Within GGA-PBEsol, the step running along the [1-10] direction on the (110) facet of molybdenum disilicide (C11b structure, unreconstructed, one layer high, from the vicinal (3 3 -2) surface with terraces 11.7 Å wide, third lowest-energy edge termination in PBEsol at midway chemical potentials, whose least coordinated atom is Mo with 5 neighbours, with 1 fewer Si atom per period than the crystal and its terraces would have, for the Si atom with 7 neighbours within 3.13 Å) is found to have an outward displacement from the bulk position normal to the vicinal surface of -0.07 angstrom and an average bond length change relative to bulk of -1.1 %. Within r²SCAN, hexagonal gallium(III) phosphide(10-10) surface (space group P6_3mc) (wurtzite structure, 20.0 Å slab, relaxed in the 1×1 cell, cut between atomic planes 2.22 Å apart, with Ga and P outermost on both sides, for the Ga atom 1.22 Å below the outermost atom) is found to have an outward relaxation relative to the bulk-terminated position of 0.09 angstrom, a displacement parallel to the surface from the ideal bulk site of 0.08 angstrom, a q_Bader of 0.89 e and a d_min(Ga-P) of 2.356 angstrom. A kink in the close-packed ledges of alternating A and B character on the (0001) surface plane of hexagonal titanium (space group P6_3/mmc) (unreconstructed, from the vicinal (-1 3 -2 18) surface with kinks 7.2 Å apart and terraces 9.0 Å wide, mean of the A and B steps, mean over the Ti atoms with 7 neighbours within 3.41 Å) was studied in GGA-PBEsol, where its outward displacement from the bulk position normal to the vicinal surface equals -0.17 angstrom, its average bond length change relative to bulk equals -2.5 % and its centre of gravity of the occupied d states referenced to the Fermi energy equals -0.99 eV. The (111) surface of BN (space group F-43m) (18.8 Å slab, relaxed in the 1×1 cell, cut between atomic planes 1.56 Å apart, with B outermost on one side and N on the other, on the side cut with B outermost, for the B atom 1.99 Å below the outermost atom) was studied in r²SCAN (remark: may depend on the slab's thickness; the slab has begun to turn into another phase), where its outward relaxation relative to the bulk-terminated position equals 0.00 angstrom, its displacement parallel to the surface from the ideal bulk site equals 0.00 angstrom, its q_Bader equals 2.23 e, its d_min(B-N) equals 1.556 angstrom and its atomic moment μat equals 0.03 μ_B. hexagonal beryllia(10-10) surface (space group P6_3mc) (wurtzite structure, 18.7 Å slab, relaxed in the 1×1 cell, cut between atomic planes 1.56 Å apart, with Be and O outermost on both sides, for the Be atom 0.56 Å below the outermost atom) was studied in r²SCAN, where its outward relaxation relative to the bulk-terminated position equals 0.17 angstrom, its displacement parallel to the surface from the ideal bulk site equals 0.70 angstrom, its q_Bader equals 1.73 e and its d_min(Be-O) equals 1.564 angstrom. Within GGA-PBEsol, the step running along the [1-11] direction on the (110) facet of tungsten disilicide (C11b structure, unreconstructed, one layer high, from the vicinal (4 3 -1) surface with terraces 13.7 Å wide, lowest-energy edge termination in PBEsol at midway chemical potentials, whose least coordinated atom is Si with 5 neighbours, stoichiometric, for the W atom with 7 neighbours within 3.13 Å) is found to have an outward displacement from the bulk position normal to the vicinal surface of -0.14 angstrom, an average bond length change relative to bulk of -2.3 % and a centre of gravity of the occupied d states referenced to the Fermi energy of -2.32 eV. Within GGA-PBEsol, the step running along the [0001] direction on the (10-10) facet of hexagonal cobalt (space group P6_3/mmc) (unreconstructed, terrace ending in a close pair of planes, one layer high, from the vicinal (3-1-20) surface with terraces 6.1 Å wide, second lowest-energy edge termination in PBEsol, whose least coordinated atom is Co with 5 neighbours, for the Co atom with 10 neighbours within 2.92 Å) is found to have an outward displacement from the bulk position normal to the vicinal surface of 0.03 angstrom, an average bond length change relative to bulk of -0.3 %, a centre of gravity of the occupied d states referenced to the Fermi energy of -2.14 eV and an atomic moment μat of 1.67 μ_B. Within r²SCAN, trigonal silicon dioxide(01-12) surface (space group P3_121) (α-quartz structure, 16.0 Å slab, relaxed in the 1×1 cell, cut between atomic planes 0.23 Å apart, with O outermost on one side and Si on the other, on the side cut with O outermost, for the O atom 0.12 Å below the outermost atom) (remark: a lower magnetic state may have been missed; may depend on the slab's thickness; the slab may have begun to change phase, so it may depend on the thickness; the clean faces are a reconstruction, which may need heat to form; the indices depend on the axes' setting, which may be turned 180° about c from the usual one) is found to have an outward relaxation relative to the bulk-terminated position of -1.04 angstrom, a displacement parallel to the surface from the ideal bulk site of 0.10 angstrom, a q_Bader of -1.62 e and a d_min(O-Si) of 1.628 angstrom.